Simulation summary

Crystal  Case  Functional  Remark  Result
SiHCH₃* dissociation to CH₃* and SiH* on the Si termination of ZrSi₂(021) (c < a < b setting)  -  rev-vdW-DF2  this method missed its lab check  transition-state energy relative to the adsorbed reactant 1.47 eV
Ta2/Al(111)  lowest energy found, reactions with the surface allowed  DFT-PBEsol  the same calculation in r2SCAN+rVV10 missed its lab check; includes a reaction with the surface  per-atom dissociation energy of the supported cluster into isolated adatoms 1.33 eV; E_(N−1) + E1 − EN (adsorbed clusters and isolated adatom) 2.66 eV; formation energy per atom relative to the bulk metal 2.51 eV; per-atom atomization energy of the supported cluster, to free atoms and the bare surface 6.42 eV
Cu(100) bearing 1.0 terrace Cl per nm²  etch step *Cu + *Cl → CuCl(g) (the Cu is an adatom, and takes Cl from the terrace), 1.01 nm^2 surface supercell  r2SCAN+rVV10  not checked against measurements  energy change of reaction through to fully separated products 3.40 eV; ΔE to the adsorbed final state, prior to desorption 0.15 eV; E_des(product) 3.25 eV
amorphous SiO2 with 4.1 OH per nm²  band of the O-H stretch of OH bonded to Si (2 modes per cell) at the reacting site before the step O-H* + HfCl4 → O-HfCl3* + HCl, 1.5 nm² cell  rev-vdW-DF2  not checked against measurements; one small patch, and a learned potential made the glass  infrared band strength per cell for out-of-plane polarisation 100 km/mol